r²SCAN gives TaW₂ in #11 a lattice constant a of 3.204 Å, a lattice constant b of 4.529 Å, a lattice constant c of 7.003 Å, a density of 18.42 g/cm³, a mean distance to the nearest neighbour of 2.732 Å and a mean distance from Ta to its 8 nearest neighbours of 2.795 Å.
HISS+SOC gives the (010) surface of InGa3AlSb5 in Cm (8.8 Å film) a calculated smallest direct gap of 1.304 eV.
DFT-LDA gives a chromium dopant on an aluminum site in aluminium diboride in #191 (12.5% Cr) (remark: doubtful) a net spin moment of the cell of 0.819 μB and a largest spin moment on one atom of 0.673 μB.
HSE gives the (110) facet of Pt₅Cu in #123 (5.8 Å film) a work function of 5.54 eV.
HSE gives KInAs in P-1 a calculated band gap of 0.81 eV.
GGA-PBEsol gives Y₄SeS₂ in #166 a volume of 23.2 Å³ per atom.
SOGGA predicts that an aluminum dopant on an indium site in Cu₃In in #12 (1 in 8) (remark: doubtful: it includes the strain energy of another functional's geometry) has a substitution energy of -0.71 eV.
r²SCAN gives Ag₅In₃ in #65 a lattice constant a of 8.293 Å, a lattice constant b of 8.578 Å and a lattice constant c of 4.332 Å.
SevenNet-l3i5 (machine-learned potential) predicts that CaIrP in #109 (remark: without LO-TO splitting) has a highest zone-center phonon of 334 cm⁻¹.
HISS predicts that the (100) facet of Cd₄HgS₄Se in #44 (8.3 Å film) has an ionization energy of 6.62 eV.
HSE predicts that a neutral missing titanium atom (site 1 of 2) in Ti₃Ta₂NbRu₆ in #139 (24-atom cell) has a density of states within about 0.4 eV of the Fermi level of 0.298 states/eV per atom.
BEEF-vdW predicts that a (110) slab of Fe₅WSi₄ (about 8 Å thick (on the ordered crystal's own axes), with Co for the outermost Fe) has a work function of 5.04 eV.
HISS+SOC gives a (11-20) film of Cs3K2AuAs2 (about 9 Å thick (on the ordered crystal's own axes), with In for the outermost Au) (remark: doubtful: the gap is so narrow that the bands may be crossed or inverted) a calculated smallest direct gap of 0.108 eV.
r²SCAN predicts that a titanium dopant on a vanadium site (site 4 of 4) in Ba₈V₇O₂₂ in #166 (1 in 7) has a spin polarisation near the Fermi level of 96.82 %, a net spin moment of the cell of 6 μB and a largest spin moment on one atom of 1.781 μB.
GGA-PBEsol gives the (112̄0) facet of BaAgF₆ in #166 (11.3 Å film) a density of states within about 0.2 eV of the Fermi level of 0.460 states/eV per atom.
r²SCAN gives La3Ni2N3P2 in I4/mmm a volume of 15.5 Å³ per atom.
GGA-PBEsol gives RbCaCl3 in P4/mbm a formation energy of -2.32 eV per atom.
r2SCAN+D3(BJ) gives ScIn₂Se₄ in #166 a volume of 27.4 Å³ per atom.
BEEF-vdW predicts that the (112̄0) facet of Ga₄N₃P in #160 (8.3 Å film) (remark: doubtful: it includes the strain energy of another functional's geometry) has a surface energy of 0.81 J/m².
HSE predicts that CsRbIn2Br4 in C2 (remark: doubtful: it relaxed to a cell whose proportions differ from the given one's by over 8%) has a formation energy of -1.34 eV per atom.
DFT-LDA gives Pb₄Cd₂O₄BrCl₃ in #1 an electron effective mass of 0.44 electron masses.
DFT-LDA predicts that YMoN3 in P21/m has an electron effective mass of 0.80 electron masses.
r²SCAN gives Na₄H₄ClF₇ in #8 an electron effective mass of 0.55 electron masses.
r2SCAN+D3(BJ) predicts that the (112̄0) facet of GeHfO₃ in #160 (5.8 Å film) has a calculated smallest direct gap of 3.908 eV.
HSE predicts that Zn₂In₃AlO₈ in #166 has a calculated widest gap near the Fermi level of 3.342 eV and a calculated gap between filled and empty levels of 3.342 eV.
PET-OMat-S (machine-learned potential) gives Sr₂AsCl in #166 a volume of 32.0 Å³ per atom.
r²SCAN predicts that CrRh₂Co in #139 has a volume of 13.2 Å³ per atom.
MACE-MPA-0 (machine-learned potential) gives TaTiW₂Mo₂ in #139 a shear modulus (Hill average) of 95.16 GPa, a Young's modulus (Hill average) of 255.2 GPa, a highest zone-centre vibration of the computed cell of 283.3 cm⁻¹, an energy of mixing from TaW3Mo2 and TaTi3Mo2 in the P4/mmm structure of -47.51 meV/atom, a Poisson's ratio (Hill average) of 0.341 and a longitudinal speed of sound in a polycrystal of 5.426 km/s.
r²SCAN gives IrNi₃Cu₂ in #164 (remark: doubtful) a largest spin moment on one atom of 0.708 μB.
SCAN+rVV10 predicts that a bismuth dopant on a copper site in cuprite (dicopper oxide) (1 in 16) (remark: doubtful: the moment doesn't fit the electron count, so bands are partly filled on this k-mesh) has a net spin moment of the cell of 1.631 μB and a largest spin moment on one atom of 0.280 μB.
HSE12s predicts that a neutral Ir vacancy in ZrTaIr2 in P4/mmm (32-atom cell) has a density of states within about 0.4 eV of the Fermi level of 0.540 states/eV per atom.
BEEF-vdW predicts that La₂Y₃ in #166 has a formation energy of 0.02 eV per atom.